Simulation summary

We ran HSE06 on Al2NP in R3m (at 2 GPa) and found that its theoretical minimum direct energy gap is 0.326 eV.
When MgTiF6 in Fm-3m is calculated with r2SCAN, the lattice parameter a is 7.677 Å, the mass density is 2.733 g/cc and the mean NN distance is 1.883 Å.
We ran PBEsol on MgAu5Zn2 in I4/mmm and found that its ΔEf is -0.32 eV/atom.
We ran r2SCAN on BaSrZr2O6 in Imm2 (-1% uniaxial strain along [100]) (remark: doubtful) and found that its harmonic average of the effective mass of holes over crystal directions is 2.357 mₑ.
We ran r2SCAN+rVV10 on VSn2PtS8 in P2/m (ε = -3.6% along [100], all other strain components zero) and found that its magnetic moment is 0.08 μB/atom.
We ran r2SCAN on Rb2KCu3Bi2 in R-3m and found that its mass density is 5.354 g/cc, its mean NN distance is 3.042 Å, its lattice parameter a is 6.299 Å, its c-axis length is 22.16 Å and its average Cu-site bond length (2 nearest neighbors) is 2.598 Å.
We ran HSE06 on ZrPt6Al in P4/mmm and found that its density of states within about 0.2 eV of the Fermi energy is 0.350 states/eV per atom, its arithmetic mean of the Voigt and Reuss shear moduli is 91.33 GPa, its Young's modulus (Voigt–Reuss–Hill average) is 243.5 GPa, its c11 is 320.9 GPa, its c12 is 195.1 GPa and its c13 is 208.1 GPa.
We ran mBEEF on ScMnNS in P4/mmm and found that its density of states within about 0.2 eV of the Fermi energy is 0.216 states/eV per atom, its Fermi velocity averaged over the Fermi surface is 5.912 10⁵ m/s, its spin polarisation in the vicinity of the Fermi level is 14.07 % and its maximum site-projected spin moment is 4.212 Bohr magnetons.
We ran LDA on Ta2HfS2Se4 in P3m1 (at 4 GPa) and found that its theoretical band gap Eg is 0.00 eV.
We ran B1WC on Li3NbO4 in I-42m and found that its theoretical minimum direct energy gap is 6.826 eV.
When YLuO3 in Pnma is calculated with PBEsol, the harmonic average of the effective mass of holes over crystal directions is 0.960 mₑ.
We ran r2SCAN on Mo4Pd5Pt3 in C2 and found that its volume is 15.0 Å³/atom.
When PdPt3Se8 in R-3 (+2.4% equibiaxial strain in (0001), other strain components zero) is calculated with r2SCAN+SOC, the density of states within about 0.4 eV of the Fermi energy is 0.634 states/eV per atom.
When RbAuSe in Cmcm (+2% (001) biaxial strain) is calculated with PBEsol, the mean electronic dielectric constant ε∞ is 4.774 and the isotropically averaged refractive index n(λ → ∞) is 2.185.
We ran HSE06 on SrCaCo4N4 in I422 and found that its theoretical band gap Eg is 0.00 eV.
We ran SevenNet-l3i5 (machine-learned potential) on KNp2Te6 in Immm (remark: without LO-TO splitting) and found that its highest optical phonon frequency at Γ is 157 cm⁻¹.
When C20H17ClN2O4 in P1 (at 2 GPa) is calculated with r2SCAN+D3(BJ) (remark: doubtful), the electron effective mass is 5.04 mₑ.
When CdIn4P4S in R3m (-1% (0001) biaxial strain) is calculated with PBEsol, the electron effective mass is 0.06 mₑ.
We ran PBEsol on Sr6AgIn in I4/mmm (+1.5% [110] uniaxial strain) and found that its volume is 41.3 Å³/atom.
We ran HSE12s on Mg4SSe2Te in C222 (+0.8% [001] uniaxial strain) and found that its theoretical minimum direct energy gap is 3.294 eV.
When HgAt2 in I-42d is calculated with optB86b-vdW, the theoretical band gap Eg is 0.92 eV.
When Sc2PdCu in Fm-3m is calculated with HISS, the density of states within about 0.2 eV of the Fermi energy is 0.536 states/eV per atom, the Fermi velocity averaged over the Fermi surface is 6.969 10⁵ m/s, the arithmetic mean of the Voigt and Reuss shear moduli is 39.29 GPa, the Young's modulus (Voigt–Reuss–Hill average) is 104.7 GPa, the c11 is 155.2 GPa and the c12 is 78.86 GPa.
When Ba3SrNi2Sb2O12 in P-4m2 is calculated with PBEsol+DMFT, the theoretical band gap Eg is 0.00 eV.
We ran LDA on FeCo2PtN in P4/mmm (-1% (001) biaxial strain) and found that its volume is 10.3 Å³/atom.